Computed values

LDA predicts that Ruddlesden-Popper Ba$_2$ZrO$_4$ (I4/mmm) (+1.5% shear strain between [001] and [100]) (remark: doubtful) has an electron band mass of 0.49 m₀.
SCAN+rVV10 gives NaBe$_4$As$_3$ (R-3m) an electron band mass of 0.31 m₀.
GGA-PBEsol gives Mg2HgBeTe4 (P3m1) an electron band mass of 0.10 m₀.
r2SCAN+D3(BJ) gives 1T-Lu$_2$CCl$_2$ an electron band mass of 0.44 m₀.
r²SCAN predicts that Cs$_4$ZnCdSb$_2$H$_2$ (Pm) (+1% uniaxial strain along [001], other dimensions held) has an electron band mass of 0.42 m₀.
BLYP gives Ga2Hf2O7 (C2/m) an electron band mass of 0.45 m₀.
GLLB-SC gives SrMoS$_4$ (I4$_1$/amd) (+4.5% biaxial strain in the (001) plane) an electron band mass of 0.80 m₀.
GGA-PBEsol gives Lu2ScAlO6 (C2/m) (+3% uniaxial strain along [010], other dimensions held) an electron band mass of 0.52 m₀.
HSE gives Mg$_2$AlSbN$_4$ (Pmn2$_1$) an electron band mass of 0.26 m₀.
r²SCAN predicts that Cu$_2$HgSiS$_2$TeSe (P1) (-4.5% biaxial strain in the (001) plane) has an electron band mass of 0.14 m₀.
HSE predicts that GaAl$_6$BN$_8$ (P3m1) (on the lattice of InAl6BN8) has an electron band mass of 0.31 m₀.
HSE gives Tl2NaSbO4 (I-4) an electron band mass of 0.63 m₀.